Computed values

free-standing Hf0.5Zr0.5O2 slab (parent phase: polar orthorhombic Pca21, orientation: (111), cation layers: 5), polar axis c, Hf and Zr in alternate planes, with 2 × (F⁻ added on the positive face and O replaced by F on the negative face) per 45 Å² cell
functional: r2SCAN+rVV10
remark: not checked against measurements; it may have no barrier to the lower form; only metastable
(d_1,2 − d_bulk)/d_bulk for cation planes numbered from the +P face: -0.7 %
(d_2,3 − d_bulk)/d_bulk for cation planes numbered from the +P face: -2.6 %
(d_3,4 − d_bulk)/d_bulk for cation planes numbered from the +P face: -1.6 %
(d_4,5 − d_bulk)/d_bulk for cation planes numbered from the +P face: 1.8 %

slab model of the monoclinic HfO2 (011) surface (P21/c, free-standing, 8 cation layers), with 2 H2O taken up on each face per 37 Å² cell
functional: r2SCAN+rVV10
remark: not checked against measurements
percentage change from bulk in the separation of cation layers 1 and 2 (labelled from the surface inwards, mean of upper and lower faces): 0.9 %
percentage change from bulk in the separation of cation layers 2 and 3 (labelled from the surface inwards, mean of upper and lower faces): -0.9 %
percentage change from bulk in the separation of cation layers 3 and 4 (labelled from the surface inwards, mean of upper and lower faces): 1.5 %
percentage change from bulk in the separation of cation layers 4 and 5 (labelled from the surface inwards, mean of upper and lower faces): -0.1 %